Computed values

Calculations on the reaction Hf(SCH3)2* + 2 Cl* → Hf vacancy + HfCl2(SCH3)2(g) at a top Hf atom (originally bonded to 4 O and 3 Cl) on Cl-terminated m-HfO2(-111) (9.2 Cl nm⁻²) (simulation cell with a 1.31 nm² cross-section parallel to the surface) with ωB97M-V//r2SCAN+rVV10 (remark: not checked against measurements; includes the strain of a crowded layer; may include a rearrangement of the surface) yield an E_des of the etch product of 2.73 eV.
With r2SCAN+rVV10, we obtain for the reaction Ga(acac)3* → Ga vacancy + Ga(acac)3(g) at a top Ga atom (originally bonded to 5 F) on GaF3(01-12) at its fivefold site (2.01 nm² cell) (remark: not checked against measurements; a state may be metastable) an E_des of the etch product of 3.50 eV.
With rev-vdW-DF2//r2SCAN+rVV10, we obtain for the reaction Zr(CH3)* + 3 F* → Zr vacancy + ZrF3(CH3)(g) at a top Zr atom (originally bonded to 6 F) on β-ZrF4(100) (1.54 nm² cell) (remark: not checked against measurements) an E_des of the etch product of 2.50 eV.
With r2SCAN+rVV10, we obtain for the reaction HfCl3* + F* → HfFCl3(g) at the added Hf atom (originally bonded to 6 F) on HfF4(100) with one added HfF4 unit (1.52 nm² cell) (remark: not checked against measurements) an E_des of the etch product of 1.85 eV.
Calculations on the reaction La(HCOO)* + 2 F* → La vacancy + LaF2(HCOO)(g) at a top La atom (originally bonded to 9 F) on (0001) LaF3 surface (simulation cell with a 1.33 nm² cross-section parallel to the surface) with HSE06-D3(BJ)//r2SCAN+rVV10 (remark: not checked against measurements) yield an E_des of the etch product of 5.71 eV.
Calculations on the reaction Al(NMe2)* + 2 F* → Al vacancy + AlF2(NMe2)(g) at a top Al atom (originally bonded to 3 F and 3 O) on F-terminated α-Al2O3(0001) (10.2 F/nm²) (rebuilt surface structure, A_cell = 1.37 nm²) with HSE06-D3(BJ)//r2SCAN+rVV10 (remark: not checked against measurements; the starting site has a lower form; the surface has many rebuilt forms, and lower ones may exist) yield an E_des of the etch product of 5.45 eV.
With HSE06-D3(BJ)//r2SCAN+rVV10, we obtain for the reaction Ni(CH3COO)* + Cl* → Ni vacancy + NiCl(CH3COO)(g) at a top Ni atom (originally bonded to 5 Cl) on NiCl2(10-14) (1.44 nm² cell) (remark: not checked against measurements) an E_des of the etch product of 3.10 eV.
Calculations on the reaction Hf(HCOO)* + 3 F* → Hf vacancy + HfF3(HCOO)(g) at a top Hf atom (originally bonded to 6 F) on (100) HfF4 surface (simulation cell with a 1.52 nm² cross-section parallel to the surface) with HSE06-D3(BJ)//r2SCAN+rVV10 (remark: not checked against measurements) yield an E_des of the etch product of 3.89 eV.
Calculations on the reaction InCl3* → In vacancy + InCl3(g) at a top In atom (originally bonded to 3 O and 3 F) on F-covered bixbyite In2O3(111) with 3.4 F atoms per nm² (simulation cell with a 1.78 nm² cross-section parallel to the surface) with HSE06-D3(BJ)//r2SCAN+rVV10 (remark: not checked against measurements; a state may be metastable) yield an E_des of the etch product of 5.65 eV.
Calculations on the reaction Al(hfac)* + 2 F* → Al vacancy + AlF2(hfac)(g) at a top Al atom (originally bonded to 5 F) on amorphous AlF3 (a-AlF3) (simulation cell with a 1.39 nm² cross-section parallel to the surface) with RPBE//r2SCAN+rVV10 (remark: not checked against measurements; one site of one small amorphous model) yield an E_des of the etch product of 1.50 eV.
With rev-vdW-DF2//r2SCAN+rVV10, we obtain for the reaction HfH2* + 2 F* → Hf vacancy + HfH2F2(g) at a top Hf atom (originally bonded to already come out onto the surface, 6.3 Å from its site, and has 6 F) on fluorinated (-111) surface of monoclinic HfO2 with 18.3 F atoms per nm² (rebuilt surface structure, A_cell = 1.31 nm²) (remark: not checked against measurements; the surface has many rebuilt forms, and lower ones may exist; the surface is metastable, as it has a lower form) an E_des of the etch product of 2.33 eV.
With HSE06-D3(BJ)//r2SCAN+rVV10, we obtain for the reaction Al(py)2* + 3 F* → Al vacancy + AlF3(py)2(g) (py = pyridine) at a top Al atom (originally bonded to 4 F and 2 O) on amorphous AlOF (a-AlOF) (rebuilt surface structure, A_cell = 1.39 nm²) (remark: not checked against measurements; a state may be metastable; crowded by its periodic images; one site of one small amorphous model) an E_des of the etch product of 3.33 eV.
Calculations on the reaction Sn(NMe2)* + 3 F* → Sn vacancy + SnF3(NMe2)(g) at a top Sn atom (originally bonded to 6 F) on (001) SnF4 surface (simulation cell with a 1.65 nm² cross-section parallel to the surface) with HSE06-D3(BJ)//r2SCAN+rVV10 (remark: not checked against measurements) yield an E_des of the etch product of 4.35 eV.
Calculations on the reaction Zn(tfac)* + F* → Zn vacancy + ZnF(tfac)(g) (tfac = trifluoroacetylacetonate) at a top Zn atom (originally bonded to 4 F and 1 O) on fluorinated ZnO(10-10) in the wurtzite structure, 11.9×10¹⁴ F/cm² (simulation cell with a 1.34 nm² cross-section parallel to the surface) with r2SCAN+rVV10 (remark: not checked against measurements; the surface is metastable, as it has a lower form) yield an E_des of the etch product of 2.78 eV.
With ωB97M-V//r2SCAN+rVV10, we obtain for the reaction GaBr3* → Ga vacancy + GaBr3(g) at a top Ga atom (originally bonded to 3 F and 2 O) on fluorinated beta-Ga2O3(010), 11.6 F/nm² (simulation cell with a 1.37 nm² cross-section parallel to the surface) (remark: not checked against measurements; a state may be metastable; the surface is metastable, as it has a lower form) an E_des of the etch product of 3.57 eV.
Calculations on the reaction MgH* + Cl* → Mg vacancy + MgHCl(g) at a top Mg atom (originally bonded to 5 Cl) on (10-14) MgCl2 surface (simulation cell with a 1.56 nm² cross-section parallel to the surface) with r2SCAN+rVV10 (remark: not checked against measurements) yield an E_des of the etch product of 2.98 eV.